Computed values

scalar-relativistic CCSD(T) predicts that an isolated neutral B–Ta atom pair (energies in the center-of-mass system, collision at zero impact parameter, lowest state found) (remark: not checked against measurements; lacks spin-orbit coupling, which matters here) has a distance of closest approach at 30 eV of 1.055 Å, a distance of closest approach at 100 eV of 0.819 Å and a distance of closest approach at 300 eV of 0.611 Å.

scalar-relativistic CCSD(T) gives an isolated pair of neutral Cu and Se atoms (lowest electronic state found, head-on collision, by centre-of-mass energy) (remark: not checked against measurements) a distance of closest approach at 1 eV of 1.669 Å, a distance of closest approach at 3 eV of 1.592 Å, a distance of closest approach at 10 eV of 1.436 Å, a distance of closest approach at 30 eV of 1.237 Å and a distance of closest approach at 100 eV of 0.996 Å.

scalar-relativistic Hartree-Fock predicts that an isolated neutral Fe–Cd atom pair (energies in the center-of-mass system, collision at zero impact parameter, lowest state found) (remark: not checked against measurements) has a distance of closest approach at 1000 eV of 0.609 Å and a distance of closest approach at 3000 eV of 0.4335 Å.

scalar-relativistic MP2 predicts that an isolated neutral Ar–Rh atom pair (energies in the center-of-mass system, collision at zero impact parameter, lowest state found) (remark: not checked against measurements) has a distance of closest approach at 1000 eV of 0.567 Å and a distance of closest approach at 3000 eV of 0.3876 Å.

scalar-relativistic MP2 gives an isolated neutral B–Cs atom pair (energies in the center-of-mass system, collision at zero impact parameter, lowest state found) (remark: not checked against measurements) a distance of closest approach at 3000 eV of 0.2601 Å.

scalar-relativistic MP2 gives an isolated neutral Ne–Hg atom pair (energies in the center-of-mass system, collision at zero impact parameter, lowest state found) (remark: not checked against measurements) a distance of closest approach at 1000 eV of 0.534 Å and a distance of closest approach at 3000 eV of 0.364 Å.

scalar-relativistic MP2 gives an isolated neutral Cl–Xe atom pair (energies in the center-of-mass system, collision at zero impact parameter, lowest state found) (remark: not checked against measurements) a distance of closest approach at 1000 eV of 0.595 Å.

scalar-relativistic CCSD(T) gives an isolated pair of neutral Li and Ne atoms (lowest electronic state found, head-on collision, by centre-of-mass energy) (remark: not checked against measurements) a distance of closest approach at 1000 eV of 0.1731 Å and a distance of closest approach at 3000 eV of 0.0871 Å.

scalar-relativistic PBE0 predicts that an isolated neutral Kr–Rb atom pair (energies in the center-of-mass system, collision at zero impact parameter, lowest state found) (remark: not checked against measurements) has a distance of closest approach at 1000 eV of 0.627 Å and a distance of closest approach at 3000 eV of 0.4427 Å.

scalar-relativistic r²SCAN predicts that an isolated neutral Cd–Ir atom pair (energies in the center-of-mass system, collision at zero impact parameter, lowest state found) (remark: not checked against measurements; lacks spin-orbit coupling, which matters here) has a distance of closest approach at 1 eV of 2.089 Å, a distance of closest approach at 3 eV of 1.966 Å, a distance of closest approach at 10 eV of 1.755 Å, a distance of closest approach at 30 eV of 1.514 Å and a distance of closest approach at 100 eV of 1.236 Å.

scalar-relativistic ωB97M-V predicts that an isolated pair of neutral P and In atoms (lowest electronic state found, head-on collision, by centre-of-mass energy) (remark: not checked against measurements) has a distance of closest approach at 1 eV of 1.881 Å, a distance of closest approach at 3 eV of 1.761 Å, a distance of closest approach at 10 eV of 1.552 Å, a distance of closest approach at 30 eV of 1.307 Å, a distance of closest approach at 100 eV of 1.024 Å and a distance of closest approach at 300 eV of 0.796 Å.

scalar-relativistic MP2 gives an isolated pair of neutral Cl and Rb atoms (lowest electronic state found, head-on collision, by centre-of-mass energy) (remark: not checked against measurements) a distance of closest approach at 1 eV of 1.951 Å, a distance of closest approach at 3 eV of 1.866 Å, a distance of closest approach at 10 eV of 1.670 Å, a distance of closest approach at 30 eV of 1.387 Å, a distance of closest approach at 100 eV of 1.065 Å and a distance of closest approach at 300 eV of 0.789 Å.

scalar-relativistic CCSD(T) gives an isolated neutral K–Sr atom pair (energies in the center-of-mass system, collision at zero impact parameter, lowest state found) (remark: not checked against measurements) a distance of closest approach at 1 eV of 3.004 Å, a distance of closest approach at 3 eV of 2.399 Å, a distance of closest approach at 10 eV of 1.861 Å, a distance of closest approach at 30 eV of 1.475 Å, a distance of closest approach at 100 eV of 1.104 Å and a distance of closest approach at 300 eV of 0.818 Å.

scalar-relativistic Hartree-Fock gives an isolated pair of neutral P atoms (lowest electronic state found, head-on collision, by centre-of-mass energy) (remark: not checked against measurements) a distance of closest approach at 1 eV of 1.574 Å, a distance of closest approach at 3 eV of 1.508 Å, a distance of closest approach at 10 eV of 1.369 Å, a distance of closest approach at 30 eV of 1.177 Å, a distance of closest approach at 100 eV of 0.886 Å and a distance of closest approach at 300 eV of 0.629 Å.

scalar-relativistic MP2 predicts that an isolated neutral B–F atom pair (energies in the center-of-mass system, collision at zero impact parameter, lowest state found) (remark: not checked against measurements) has a distance of closest approach at 1000 eV of 0.2101 Å and a distance of closest approach at 3000 eV of 0.113 Å.

scalar-relativistic r²SCAN gives an isolated neutral Al–Cd atom pair (energies in the center-of-mass system, collision at zero impact parameter, lowest state found) (remark: not checked against measurements) a distance of closest approach at 1000 eV of 0.528 Å and a distance of closest approach at 3000 eV of 0.3574 Å.

scalar-relativistic CCSD(T) predicts that an isolated pair of neutral Ne and Kr atoms (lowest electronic state found, head-on collision, by centre-of-mass energy) (remark: the same calculation in r2SCAN missed its lab check on noble gases' repulsion below 80 eV) has a distance of closest approach at 1 eV of 2.212 Å, a distance of closest approach at 3 eV of 1.916 Å, a distance of closest approach at 10 eV of 1.571 Å, a distance of closest approach at 30 eV of 1.220 Å, a distance of closest approach at 100 eV of 0.898 Å and a distance of closest approach at 300 eV of 0.676 Å.

scalar-relativistic LDA gives an isolated neutral He–Al atom pair (energies in the center-of-mass system, collision at zero impact parameter, lowest state found) (remark: not checked against measurements) a distance of closest approach at 1 eV of 1.601 Å, a distance of closest approach at 3 eV of 1.285 Å, a distance of closest approach at 10 eV of 0.995 Å, a distance of closest approach at 30 eV of 0.760 Å, a distance of closest approach at 100 eV of 0.512 Å and a distance of closest approach at 300 eV of 0.3005 Å.

scalar-relativistic Hartree-Fock predicts that an isolated pair of neutral I and Hf atoms (lowest electronic state found, head-on collision, by centre-of-mass energy) (remark: not checked against measurements) has a distance of closest approach at 1000 eV of 0.745 Å and a distance of closest approach at 3000 eV of 0.549 Å.

scalar-relativistic ωB97M-V predicts that an isolated neutral As–Pd atom pair (energies in the center-of-mass system, collision at zero impact parameter, lowest state found) (remark: not checked against measurements) has a distance of closest approach at 1 eV of 1.830 Å, a distance of closest approach at 3 eV of 1.732 Å, a distance of closest approach at 10 eV of 1.560 Å, a distance of closest approach at 30 eV of 1.355 Å, a distance of closest approach at 100 eV of 1.110 Å and a distance of closest approach at 300 eV of 0.880 Å.

scalar-relativistic MP2 gives an isolated neutral Mg–In atom pair (energies in the center-of-mass system, collision at zero impact parameter, lowest state found) (remark: not checked against measurements) a distance of closest approach at 1000 eV of 0.520 Å and a distance of closest approach at 3000 eV of 0.3498 Å.

scalar-relativistic CCSD(T) predicts that an isolated neutral Ge–Xe atom pair (energies in the center-of-mass system, collision at zero impact parameter, lowest state found) (remark: not checked against measurements) has a distance of closest approach at 1 eV of 2.398 Å, a distance of closest approach at 3 eV of 2.132 Å, a distance of closest approach at 10 eV of 1.810 Å, a distance of closest approach at 30 eV of 1.506 Å, a distance of closest approach at 100 eV of 1.175 Å and a distance of closest approach at 300 eV of 0.911 Å.

scalar-relativistic CCSD(T) predicts that an isolated pair of neutral He and Rb atoms (lowest electronic state found, head-on collision, by centre-of-mass energy) (remark: not checked against measurements) has a distance of closest approach at 1000 eV of 0.2452 Å and a distance of closest approach at 3000 eV of 0.1396 Å.

scalar-relativistic CCSD(T) gives an isolated neutral Sc–Sb atom pair (energies in the center-of-mass system, collision at zero impact parameter, lowest state found) (remark: not checked against measurements) a distance of closest approach at 1000 eV of 0.608 Å and a distance of closest approach at 3000 eV of 0.418 Å.

scalar-relativistic CCSD(T) gives an isolated pair of neutral Ne and Cu atoms (lowest electronic state found, head-on collision, by centre-of-mass energy) (remark: not checked against measurements) a distance of closest approach at 1 eV of 1.840 Å, a distance of closest approach at 3 eV of 1.548 Å, a distance of closest approach at 10 eV of 1.294 Å, a distance of closest approach at 30 eV of 1.074 Å, a distance of closest approach at 100 eV of 0.835 Å and a distance of closest approach at 300 eV of 0.610 Å.

scalar-relativistic Hartree-Fock predicts that an isolated neutral Ar–Ca atom pair (energies in the center-of-mass system, collision at zero impact parameter, lowest state found) (remark: not checked against measurements) has a distance of closest approach at 1 eV of 2.522 Å, a distance of closest approach at 3 eV of 2.094 Å, a distance of closest approach at 10 eV of 1.720 Å, a distance of closest approach at 30 eV of 1.379 Å, a distance of closest approach at 100 eV of 0.995 Å and a distance of closest approach at 300 eV of 0.729 Å.

scalar-relativistic Hartree-Fock predicts that an isolated neutral Mg–Tl atom pair (energies in the center-of-mass system, collision at zero impact parameter, lowest state found) (remark: not checked against measurements) has a distance of closest approach at 1000 eV of 0.564 Å and a distance of closest approach at 3000 eV of 0.3901 Å.

scalar-relativistic ωB97M-V predicts that an isolated neutral W–Pb atom pair (energies in the center-of-mass system, collision at zero impact parameter, lowest state found) (remark: not checked against measurements; lacks spin-orbit coupling, which matters here) has a distance of closest approach at 1 eV of 2.143 Å, a distance of closest approach at 3 eV of 2.031 Å, a distance of closest approach at 10 eV of 1.828 Å, a distance of closest approach at 30 eV of 1.584 Å and a distance of closest approach at 100 eV of 1.294 Å.

scalar-relativistic LDA predicts that an isolated pair of neutral C and Br atoms (lowest electronic state found, head-on collision, by centre-of-mass energy) (remark: not checked against measurements) has a distance of closest approach at 1000 eV of 0.380 Å and a distance of closest approach at 3000 eV of 0.2334 Å.

scalar-relativistic LDA gives an isolated neutral Cd–Bi atom pair (energies in the center-of-mass system, collision at zero impact parameter, lowest state found) (remark: not checked against measurements; lacks spin-orbit coupling, which matters here) a distance of closest approach at 1 eV of 2.201 Å, a distance of closest approach at 3 eV of 2.041 Å, a distance of closest approach at 10 eV of 1.805 Å, a distance of closest approach at 30 eV of 1.559 Å and a distance of closest approach at 100 eV of 1.282 Å.

scalar-relativistic CCSD(T) predicts that an isolated neutral In–W atom pair (energies in the center-of-mass system, collision at zero impact parameter, lowest state found) (remark: not checked against measurements) has a distance of closest approach at 300 eV of 0.979 Å.

scalar-relativistic PBE0 gives an isolated neutral Ni–Ag atom pair (energies in the center-of-mass system, collision at zero impact parameter, lowest state found) (remark: not checked against measurements) a distance of closest approach at 1 eV of 1.858 Å, a distance of closest approach at 3 eV of 1.747 Å, a distance of closest approach at 10 eV of 1.555 Å, a distance of closest approach at 30 eV of 1.333 Å, a distance of closest approach at 100 eV of 1.069 Å and a distance of closest approach at 300 eV of 0.830 Å.